{"compound": "orthorhombic HgMg3O4", "space_group": "Imm2, #44", "method": "r2SCAN", "lowest optical phonon frequency at Γ (imaginary shown as negative) [cm-1]": 51.38}
{"compound": "tetragonal TaTlK2Se4", "space_group": "I-42m, #121", "system": "(001) plane strained biaxially by -2.4%", "method": "r²SCAN+D3(BJ)+SOC", "calculated E_gap [eV]": 2.26}
{"compound": "triclinic BiLa3Sc4O12", "space_group": "P1, #1", "system": "(001) plane strained biaxially by +2%", "method": "r2SCAN", "static dielectric constant": 41.1}
{"compound": "BaSrCaWO6", "space_group": "Cm", "method": "r²SCAN+rVV10", "remark": "doubtful: the cell and its end members may not have kept one structure", "energy relative to the composition-weighted average of Ba2CaWO6 and Sr2CaWO6 in their C2/m forms [meV/atom]": 9.016}
{"compound": "tetragonal ZnRhSr", "space_group": "P4/nmm, #129", "method": "rMS-RPBEl", "remark": "doubtful: it includes the strain energy of another functional's geometry", "ΔHf [eV per atom]": -0.22}
{"compound": "hexagonal CdCsP", "space_group": "P63/mmc, #194", "method": "HSE06", "lowest optical phonon frequency at Γ (imaginary shown as negative) [cm-1]": 39.63}
{"compound": "monoclinic Hf3SrBaS8", "space_group": "Cm, #8", "method": "r²SCAN+D3(BJ)", "ΔHf [eV per atom]": -2.10}
{"compound": "BeCd2Hg3Te6", "space_group": "P3m1", "method": "PET-MAD-S 1.6+D3(BJ) (machine-learned potential)", "G_VRH [GPa]": 12.89, "modulus of elasticity (Hill average) [GPa]": 35.15, "stiffness matrix element C11 [GPa]": 61.49, "stiffness matrix element C12 [GPa]": 32.38, "stiffness matrix element C13 [GPa]": 30.14, "stiffness matrix element C33 [GPa]": 79.54}
{"compound": "orthorhombic LiK3O2", "space_group": "Ibam, #72", "method": "revM11", "calculated lowest direct bandgap [eV]": 7.679}
{"compound": "trigonal ZnMg5O6", "space_group": "P-3m1, #164", "system": "P = 10 GPa", "method": "r2SCAN", "dilatation ΔV/V [%]": -5.012}
{"compound": "tetragonal Rh3Cu", "space_group": "P4/mmm, #123", "system": "using the IrRh3 cell parameters", "method": "r2SCAN", "ρ0λ within the basal plane [10⁻¹⁶ Ω m²]": 5.562, "product of resistivity and electron mean free path along the c direction [10⁻¹⁶ Ω m²]": 7.742}
{"compound": "orthorhombic CoMnYGe2", "space_group": "F222, #22", "method": "HSE06", "remark": "doubtful: the cell isn't fully relaxed", "DOS within ~0.4 eV of EF [states/eV per atom]": 0.266, "spin polarization near the Fermi level [%]": -34.52, "largest single-site spin moment (m_max) [μ_B]": 4.034}
{"compound": "tetragonal MgNi2FeN", "space_group": "P4/mmm, #123", "method": "PBEsol", "DOS within ~0.4 eV of EF [states/eV per atom]": 0.772, "spin polarization near the Fermi level [%]": 0.14, "Γ-point frequency of the computational cell's topmost phonon branch [cm-1]": 772.6, "largest single-site spin moment (m_max) [μ_B]": 1.099}
{"compound": "rhombohedral Ga5PAs3Sb", "space_group": "R3m, #160", "method": "vdW-DF3-opt2", "cell volume per atom [Å³ per atom]": 23.8}
{"compound": "CdHg4Zn3Se8", "space_group": "R3m", "method": "HISS+SOC", "calculated E_gap [eV]": 0.74}
{"compound": "tetragonal CuAuAgSbSe4", "space_group": "I-4, #82", "method": "BEEF-vdW", "ΔHf [eV per atom]": -0.07}